DFT results

At the PET-OMAD-S (machine-learned potential) level, tetragonal Au$_2$Zr [I4/mmm] shows a shear modulus (VRH average) of 38.93 GPa, a Young's modulus (Voigt–Reuss–Hill average) of 107.6 GPa, a single-crystal elastic constant C11 of 166.3 GPa, a single-crystal elastic constant C12 of 157.1 GPa, a single-crystal elastic constant C13 of 117.5 GPa and a single-crystal elastic constant C33 of 267.0 GPa.
According to Stillinger-Weber (force field), orthorhombic Hg$_4$S$_3$Se [Pmn2$_1$] has a shear modulus (VRH average) of 22.73 GPa, a Young's modulus (Voigt–Reuss–Hill average) of 60.96 GPa, a VRH Poisson's ratio of 0.341, a v$_L$ (polycrystal) of 3.462 km/s, a transverse wave speed c$_T$ in a polycrystalline solid of 1.702 km/s and a Θ$_D$ (elastic) of 192.4 K.
According to PET-OMAD-S (machine-learned potential), half-Heusler LiMgSb [F-43m] has a shear modulus (VRH average) of 24.63 GPa, a Young's modulus (Voigt–Reuss–Hill average) of 60.50 GPa, a single-crystal elastic constant C11 of 64.29 GPa, a single-crystal elastic constant C12 of 23.55 GPa, a single-crystal elastic constant C44 of 27.96 GPa and a VRH Poisson's ratio of 0.228.
According to SevenNet-0+D3(BJ) (machine-learned potential), monoclinic ScK$_2$SbTe$_2$S$_2$ [P2/m] has a shear modulus (VRH average) of 14.15 GPa, a Young's modulus (Voigt–Reuss–Hill average) of 37.22 GPa, a highest Gamma-point phonon wavenumber of the calculated cell of 213.2 cm^-1, a VRH Poisson's ratio of 0.315, a v$_L$ (polycrystal) of 3.600 km/s and a transverse wave speed c$_T$ in a polycrystalline solid of 1.870 km/s.
At the PET-OMAD-S (machine-learned potential) level, monoclinic Mo$_5$W$_3$ [C2] shows a shear modulus (VRH average) of 103.3 GPa, a Young's modulus (Voigt–Reuss–Hill average) of 275.2 GPa, a VRH Poisson's ratio of 0.333, a v$_L$ (polycrystal) of 5.455 km/s, a transverse wave speed c$_T$ in a polycrystalline solid of 2.732 km/s and a Θ$_D$ (elastic) of 366.2 K.
At the MACE-MPA-0 (machine-learned potential) level, tetragonal SnMgAgNaS$_4$ [I$\bar{4}$] shows a shear modulus (VRH average) of 12.54 GPa, a Young's modulus (Voigt–Reuss–Hill average) of 34.05 GPa, a single-crystal elastic constant C11 of 46.73 GPa, a single-crystal elastic constant C12 of 36.66 GPa, a single-crystal elastic constant C13 of 33.78 GPa and a single-crystal elastic constant C33 of 59.17 GPa.
At the PET-MAD-S 1.6 (machine-learned potential) level, monoclinic Zn$_2$CdSe$_2$S [Cc] shows a shear modulus (VRH average) of 24.88 GPa, a Young's modulus (Voigt–Reuss–Hill average) of 65.61 GPa, a highest Gamma-point phonon wavenumber of the calculated cell of 301.9 cm^-1, a mixing energy relative to CdZn$_2$Se$_3$ and CdZn$_2$S$_3$ in the Cc structure of 0.735 meV atom⁻¹, a VRH Poisson's ratio of 0.319 and a v$_L$ (polycrystal) of 4.279 km/s.
At the PBEsol level, Ba3Ga3Ge2SbO14 [P321] shows a shear modulus (VRH average) of 42.30 GPa, a Young's modulus (Voigt–Reuss–Hill average) of 111.0 GPa, a single-crystal elastic constant C11 of 142.3 GPa, a single-crystal elastic constant C12 of 69.14 GPa and a single-crystal elastic constant C13 of 74.55 GPa.
At the LDA level, cubic MgBa$_2$TeO$_6$ [Fm$\bar{3}$m] shows a shear modulus (VRH average) of 86.61 GPa, a Young's modulus (Voigt–Reuss–Hill average) of 214.6 GPa, a single-crystal elastic constant C11 of 222.8 GPa, a single-crystal elastic constant C12 of 93.80 GPa and a single-crystal elastic constant C44 of 105.5 GPa.
At the r²SCAN level, tetragonal Zr$_2$N$_2$O [I4/mmm] shows a shear modulus (VRH average) of 40.41 GPa, a Young's modulus (Voigt–Reuss–Hill average) of 111.7 GPa, a single-crystal elastic constant C11 of 192.1 GPa, a single-crystal elastic constant C12 of 133.1 GPa and a single-crystal elastic constant C13 of 126.7 GPa.
According to MACE-MPA-0+D3(BJ) (machine-learned potential), trigonal RhCaO$_6$I [P312] has a shear modulus (VRH average) of 47.54 GPa, a Young's modulus (Voigt–Reuss–Hill average) of 121.8 GPa, a single-crystal elastic constant C11 of 195.1 GPa, a single-crystal elastic constant C12 of 75.17 GPa, a single-crystal elastic constant C13 of 58.63 GPa and a single-crystal elastic constant C33 of 104.3 GPa.
According to Stillinger-Weber (force field), Zn3Se2Te [Pmm2] has a shear modulus (VRH average) of 32.30 GPa, a Young's modulus (Voigt–Reuss–Hill average) of 84.60 GPa, a VRH Poisson's ratio of 0.309, a v$_L$ (polycrystal) of 4.661 km/s, a transverse wave speed c$_T$ in a polycrystalline solid of 2.448 km/s and a Θ$_D$ (elastic) of 279.8 K.
At the PET-OMAD-S+D3(BJ) (machine-learned potential) level, triclinic Al$_4$Se$_3$S$_3$ [P1] shows a shear modulus (VRH average) of 26.09 GPa, a Young's modulus (Voigt–Reuss–Hill average) of 64.47 GPa, a highest Gamma-point phonon wavenumber of the calculated cell of 444.1 cm^-1, a mixing energy relative to Al$_2$Se$_3$ and Al$_2$S$_3$ in the Cc structure of 5.243 meV atom⁻¹, a VRH Poisson's ratio of 0.235 and a v$_L$ (polycrystal) of 4.726 km/s.
According to r²SCAN, rhombohedral CeK$_2$CsCl$_6$ [R3] has a shear modulus (VRH average) of 4.31 GPa, a Young's modulus (Voigt–Reuss–Hill average) of 11.72 GPa, a single-crystal elastic constant C11 of 21.22 GPa, a single-crystal elastic constant C12 of 14.01 GPa, a single-crystal elastic constant C13 of 10.36 GPa and a single-crystal elastic constant C33 of 15.53 GPa.
At the PET-OMAD-S (machine-learned potential) level, cubic InIrOsTi [F$\bar{4}$3m] shows a shear modulus (VRH average) of 99.47 GPa, a Young's modulus (Voigt–Reuss–Hill average) of 260.2 GPa, a single-crystal elastic constant C11 of 322.4 GPa, a single-crystal elastic constant C12 of 177.9 GPa, a single-crystal elastic constant C44 of 123.2 GPa and a VRH Poisson's ratio of 0.308.
According to PET-OMAD-S (machine-learned potential), trigonal Zr$_2$CN$_4$ [P$\bar{3}$m1] has a shear modulus (VRH average) of 27.47 GPa, a Young's modulus (Voigt–Reuss–Hill average) of 78.09 GPa, a single-crystal elastic constant C11 of 235.8 GPa, a single-crystal elastic constant C12 of 148.6 GPa, a single-crystal elastic constant C13 of 103.5 GPa and a single-crystal elastic constant C33 of 314.4 GPa.
At the SevenNet-0 (machine-learned potential) level, rhombohedral CdB$_2$GeO$_6$ [R$\bar{3}$] shows a shear modulus (VRH average) of 60.60 GPa, a Young's modulus (Voigt–Reuss–Hill average) of 158.1 GPa, a single-crystal elastic constant C11 of 304.9 GPa, a single-crystal elastic constant C12 of 113.9 GPa, a single-crystal elastic constant C13 of 77.89 GPa and a single-crystal elastic constant C33 of 151.4 GPa.
At the PBEsol level, rhombohedral Cd$_5$Se$_4$Te [R3m] shows a shear modulus (VRH average) of 14.72 GPa, a Young's modulus (Voigt–Reuss–Hill average) of 40.16 GPa, a single-crystal elastic constant C11 of 73.29 GPa, a single-crystal elastic constant C12 of 39.51 GPa, a single-crystal elastic constant C13 of 34.90 GPa and a single-crystal elastic constant C33 of 77.96 GPa.
According to PET-OMat-S (machine-learned potential), trigonal Al$_2$InNAs$_2$ [P3m1] has a shear modulus (VRH average) of 38.95 GPa, a Young's modulus (Voigt–Reuss–Hill average) of 99.64 GPa, a single-crystal elastic constant C11 of 135.0 GPa, a single-crystal elastic constant C12 of 47.10 GPa, a single-crystal elastic constant C13 of 38.30 GPa and a single-crystal elastic constant C33 of 159.6 GPa.
According to MACE-MPA-0 (machine-learned potential), rhombohedral CsPS$_2$ [R$\bar{3}$m] has a shear modulus (VRH average) of 25.89 GPa, a Young's modulus (Voigt–Reuss–Hill average) of 63.01 GPa, a single-crystal elastic constant C11 of 78.82 GPa, a single-crystal elastic constant C12 of 18.67 GPa, a single-crystal elastic constant C13 of 16.20 GPa and a single-crystal elastic constant C33 of 74.15 GPa.
At the PBEsol level, In2Si2O7 [C2/m] shows a shear modulus (VRH average) of 63.28 GPa, a Young's modulus (Voigt–Reuss–Hill average) of 167.9 GPa, a VRH Poisson's ratio of 0.327, a v$_L$ (polycrystal) of 7.027 km/s and a transverse wave speed c$_T$ in a polycrystalline solid of 3.564 km/s.
According to PBEsol, hexagonal CdKSb [P6$_3$/mmc] has a shear modulus (VRH average) of 16.36 GPa, a Young's modulus (Voigt–Reuss–Hill average) of 40.06 GPa, a single-crystal elastic constant C11 of 81.03 GPa, a single-crystal elastic constant C12 of 30.74 GPa, a single-crystal elastic constant C13 of 8.81 GPa and a single-crystal elastic constant C33 of 19.51 GPa.
According to LDA, tetragonal AlGaLi$_2$O$_4$ [I$\bar{4}$] has a shear modulus (VRH average) of 50.88 GPa, a Young's modulus (Voigt–Reuss–Hill average) of 131.5 GPa, a single-crystal elastic constant C11 of 133.2 GPa, a single-crystal elastic constant C12 of 77.59 GPa and a single-crystal elastic constant C13 of 96.44 GPa.
At the PBEsol level, NiTiGe half-Heusler shows a shear modulus (VRH average) of 91.02 GPa, a Young's modulus (Voigt–Reuss–Hill average) of 229.8 GPa, a single-crystal elastic constant C11 of 266.5 GPa, a single-crystal elastic constant C12 of 108.6 GPa, a single-crystal elastic constant C44 of 100.1 GPa and a highest Gamma-point phonon wavenumber of the calculated cell of 300.5 cm^-1.
According to PET-OMAD-S+D3(BJ) (machine-learned potential), SiGeS2Se2 [P21] has a shear modulus (VRH average) of 11.93 GPa, a Young's modulus (Voigt–Reuss–Hill average) of 29.93 GPa, a highest Gamma-point phonon wavenumber of the calculated cell of 529.4 cm^-1, a mixing energy relative to SiSSe and GeSSe in the P21/c structure of 1.825 meV atom⁻¹ and a VRH Poisson's ratio of 0.254.
According to PET-MAD-S 1.6 (machine-learned potential), Li3MgLa2Pd4 [C222] has a shear modulus (VRH average) of 18.31 GPa, a Young's modulus (Voigt–Reuss–Hill average) of 49.81 GPa, a highest Gamma-point phonon wavenumber of the calculated cell of 409.3 cm^-1, a mixing energy relative to Mg$_2$LaPd$_2$ and Li$_2$LaPd$_2$ in the I4/mmm structure of -4.704 meV atom⁻¹, a VRH Poisson's ratio of 0.360 and a v$_L$ (polycrystal) of 3.667 km/s.
At the PET-OMat-S (machine-learned potential) level, hexagonal AlAu$_2$Ca [P6$_3$/mmc] shows a shear modulus (VRH average) of 31.04 GPa, a Young's modulus (Voigt–Reuss–Hill average) of 78.26 GPa, a single-crystal elastic constant C11 of 130.8 GPa, a single-crystal elastic constant C12 of 60.58 GPa, a single-crystal elastic constant C13 of 33.53 GPa and a single-crystal elastic constant C33 of 49.19 GPa.
According to vdW-DF3-opt1, MgCaTe2 [P4/mmm] has a shear modulus (VRH average) of 28.30 GPa, a Young's modulus (Voigt–Reuss–Hill average) of 70.16 GPa, a single-crystal elastic constant C11 of 81.65 GPa, a single-crystal elastic constant C12 of 34.00 GPa and a single-crystal elastic constant C13 of 19.11 GPa.
According to MACE-MPA-0 (machine-learned potential), tetragonal Hg$_2$AgBSe$_4$ [I$\bar{4}$] has a shear modulus (VRH average) of 12.86 GPa, a Young's modulus (Voigt–Reuss–Hill average) of 35.60 GPa, a single-crystal elastic constant C11 of 64.26 GPa, a single-crystal elastic constant C12 of 44.59 GPa, a single-crystal elastic constant C13 of 45.45 GPa and a single-crystal elastic constant C33 of 61.14 GPa.
According to PBEsol, tetragonal Mg$_3$BN$_3$ [P4/mmm] has a shear modulus (VRH average) of 51.62 GPa, a Young's modulus (Voigt–Reuss–Hill average) of 135.6 GPa, a single-crystal elastic constant C11 of 281.9 GPa, a single-crystal elastic constant C12 of 23.31 GPa and a single-crystal elastic constant C13 of 51.73 GPa.
According to MACE-MPA-0 (machine-learned potential), orthorhombic Sn$_2$Cu$_5$Au [Amm2] has a shear modulus (VRH average) of 23.25 GPa, a Young's modulus (Voigt–Reuss–Hill average) of 64.66 GPa, a VRH Poisson's ratio of 0.391, a v$_L$ (polycrystal) of 3.583 km/s, a transverse wave speed c$_T$ in a polycrystalline solid of 1.517 km/s and a Θ$_D$ (elastic) of 205.0 K.
According to PET-OMAD-S (machine-learned potential), cubic AlNbTaTi [F$\bar{4}$3m] has a shear modulus (VRH average) of 35.75 GPa, a Young's modulus (Voigt–Reuss–Hill average) of 99.11 GPa, a single-crystal elastic constant C11 of 161.0 GPa, a single-crystal elastic constant C12 of 137.7 GPa, a single-crystal elastic constant C44 of 72.29 GPa and a VRH Poisson's ratio of 0.386.